Simulation summary

Task: estimate the DFT-HSE06 result for interstitial Fe in Pb2ZrTiO6 (R3m) (remark: a lower state may be missing; this method missed its lab check on levels).
Answer: zero phonon line (electron capture at charge +3) 2.12 eV, relaxation energy (electron capture at charge +3) 1.30 eV, mean phonon energy (electron capture at charge +3) 74 meV, lower bound on the Huang Rhys factor (electron capture at charge +3) 17.6, classical barrier to nonradiative capture (electron capture at charge +3) 0.13 eV and emission peak if radiative (electron capture at charge +3) 0.82 eV